Task: estimate the HSE06@PBE result for In2AlGaO6 (space group Cm) (-1.6% biaxial strain in the (001) plane).
Answer: calculated bandgap energy 3.3 eV

Q: What does HSE06@PBE give for Sr2GaTaO6 (space group I4/m, tetragonal) (-1% uniaxial strain along [001])?
A: The calculated bandgap energy is 6.0 eV.

Task: estimate the MS2 result for Ge2V3C3Sn2 (space group P3m1, trigonal).
Answer: calculated bandgap energy 0.0 eV

Task: estimate the r²SCAN+rVV10 result for WTiS3Se (space group P3m1, trigonal) (at 4.5 GPa).
Answer: calculated bandgap energy 0.0 eV